Task: estimate the r²SCAN result for a Zn atom (with a share of the trapped electrons; neighbours O at 1.89, 1.90 and 2.01 Å; nearest metal In at 2.73 Å; 2.32 Å from the defect) at interstitial H (charge -1; as a hydroxyl; nearest metals Zn at 2.3 Å, Zn at 2.4 Å, Zn at 2.7 Å, In at 2.7 Å and In at 3.0 Å) in amorphous In-Zn oxide (In:Zn = 2:1) (remark: not checked against measurements; a learned potential made the glass; it may ionize in a larger cell; metals trap two of the electrons, and in HSE06 such forms are almost never as stable as charge +1; without the cell's charged background, about 0.2 eV higher per unit of positive charge; with the core hole its sign may differ).
Answer: initial-state ΔBE(Zn 1s) vs. the Zn mean in the defect-free film 0.67 eV and ΔEB(Zn 1s, initial state) with respect to the same site in the defect-free cell 1.22 eV

Q: What does r²SCAN give for a Zn atom (bonded to 4 O; 3.95 Å from the defect) at an O vacancy holding one H (charge -1; as H on metal; the missing O was bonded to 1 In, 1 Ga and 1 Zn; nearest metals Ga at 1.5 Å, Zn at 1.9 Å, In at 2.0 Å, Zn at 3.4 Å and Zn at 3.7 Å) in a-InGaZnO (In:Ga:Zn = 2:1:2) (remark: not checked against measurements; a learned potential made the glass; it may ionize in a larger cell; metals trap two of the electrons, and in HSE06 such forms are almost never as stable as charge +1; without the cell's charged background, about 0.2 eV higher per unit of positive charge; with the core hole its sign may differ)?
A: The initial-state ΔBE(Zn 1s) vs. the Zn mean in the defect-free film is 0.08 eV and the ΔEB(Zn 1s, initial state) with respect to the same site in the defect-free cell is 0.07 eV.